Relaxed structures from a DFT study of Y on Hf's site next to interstitial Cu in HfO2 (P21/c)

They can include metastable forms, forms that only their symmetry keeps from distorting, and reference structures, such as a clean host or a free molecule. Many lattices were held, and may come from another functional. Learned potentials proposed many of the starting structures, and made any amorphous part.

A supercell with the defect (1 Cu, 47 Hf, 96 O and 1 Y atoms, charge -2), relaxed in r2SCAN:
145
Lattice="-4.2489 10.3633 -5.2169 4.2489 10.3633 5.2169 11.0918 -5.1816 -5.2374" pbc="T T T"
Hf 7.725 5.417 -8.934
O 6.161 6.504 -7.951
O 6.728 8.977 -7.789
O 6.663 3.84 -7.722
O 8.456 11.223 -7.05
O 8.485 0.882 -7.019
O 3.36 6.039 -7.033
O 8.489 6.071 -7.047
Hf 5.093 4.977 -6.764
Y 5.07 10.16 -6.717
Hf 7.289 2.376 -6.315
Hf 2.192 7.549 -6.294
Hf 7.281 7.565 -6.335
O 9.1 -1.873 -6.188
O 3.91 3.458 -6.046
O 9.009 3.477 -6.035
O -1.223 8.625 -6.015
O 9.017 8.643 -6.04
O 3.848 8.578 -5.916
O 10.868 -3.938 -5.353
O 10.841 6.466 -5.356
O 5.711 1.248 -5.331
O 0.608 6.43 -5.349
O 5.728 6.427 -5.334
O 0.626 11.606 -5.314
O 10.844 11.613 -5.345
O 5.797 11.699 -5.255
O 6.224 3.922 -5.119
O 1.091 9.099 -5.087
O 6.267 9.057 -5.045
Cu 9.16 0.202 -4.429
O 7.995 1.756 -4.364
O 2.914 6.874 -4.385
O 8.063 6.885 -4.432
O -2.148 12.045 -4.434
O 2.947 12.086 -4.41
O 8.101 12.058 -4.427
Hf 9.783 -2.289 -4.224
Hf 9.818 2.878 -4.163
Hf 9.766 7.993 -4.154
Hf 4.638 2.814 -4.146
Hf -0.465 7.983 -4.123
Hf 4.639 7.984 -4.121
Hf -0.481 13.174 -4.137
Hf 4.673 13.174 -4.144
Hf 9.784 13.162 -4.14
Hf 11.902 0.195 -3.777
Hf 1.742 5.375 -3.714
Hf 6.873 5.404 -3.713
Hf 11.996 5.417 -3.719
Hf 1.756 10.586 -3.696
Hf 6.877 10.582 -3.704
Hf 11.998 10.568 -3.698
Hf 6.891 15.779 -3.726
Hf 6.703 0.173 -3.625
O 3.489 4.318 -3.437
O 8.599 4.33 -3.431
O -1.645 9.484 -3.404
O 3.467 9.495 -3.394
O 8.597 9.49 -3.419
O 3.471 14.683 -3.429
O 8.594 14.659 -3.43
O 8.241 -1.17 -3.3
O 0.219 6.519 -2.755
O 5.166 1.348 -2.715
O 10.455 1.454 -2.746
O 5.305 6.505 -2.721
O 10.416 6.533 -2.74
O 0.188 11.707 -2.72
O 5.298 11.698 -2.711
O 10.419 11.696 -2.718
O 5.304 16.867 -2.75
O 0.714 3.824 -2.559
O 5.681 -1.349 -2.47
O 5.801 3.845 -2.513
O 10.918 3.896 -2.518
O 0.675 9.048 -2.501
O 5.781 9.035 -2.483
O 10.912 9.038 -2.506
O 0.675 14.216 -2.494
O 5.792 14.201 -2.523
O 2.469 0.813 -1.812
O 7.466 0.894 -1.836
O 2.52 6.023 -1.812
O 12.709 5.998 -1.825
O 7.612 6.055 -1.814
O 2.497 11.243 -1.796
O 7.616 11.231 -1.808
O 2.504 16.42 -1.806
Hf 4.177 -0.221 -1.494
Hf -0.849 4.98 -1.469
Hf 4.226 4.952 -1.531
Hf 9.337 4.973 -1.533
Hf 9.334 10.132 -1.53
Hf -0.894 10.161 -1.528
Hf 4.233 10.168 -1.519
Hf -0.93 15.333 -1.541
Hf 4.226 15.33 -1.547
Hf 1.327 2.368 -1.125
Hf 6.41 2.39 -1.082
Hf 11.571 2.386 -1.104
Hf 11.568 7.538 -1.112
Hf 1.399 7.575 -1.142
Hf 6.42 7.554 -1.097
Hf 6.436 12.741 -1.101
Hf 1.318 12.755 -1.089
Hf 1.309 17.909 -1.08
O 3.116 3.388 -0.864
O 8.161 3.462 -0.817
O 13.295 3.451 -0.826
O 8.133 8.637 -0.825
O 3.085 8.663 -0.799
O 3.044 13.833 -0.817
O -0.098 6.599 -0.199
O 4.863 6.433 -0.116
O 9.958 6.439 -0.133
O 4.861 11.628 -0.115
O 0.481 3.873 -0.001
O 5.357 3.935 0.122
O 10.485 3.952 0.088
O 5.37 9.106 0.114
O 10.427 9.088 0.09
O 0.259 9.168 0.097
O 0.243 14.295 0.115
O 5.363 14.288 0.071
O 0.253 19.466 0.122
O 12.319 6.852 0.731
O 2.103 6.903 0.797
O 7.166 6.893 0.796
O 2.064 12.111 0.811
O 7.161 12.095 0.798
O 2.06 17.265 0.814
Hf 3.778 7.979 1.093
Hf 8.875 7.967 1.072
Hf 3.787 13.19 1.086
Hf 5.992 5.393 1.526
Hf 5.995 10.571 1.51
O 2.612 4.311 1.783
O 2.622 9.508 1.79
O 7.704 9.487 1.779
O 2.625 14.697 1.792
O 4.436 6.513 2.504
O 4.415 11.69 2.482
O 4.92 9.02 2.727
Hf 3.362 10.153 3.699
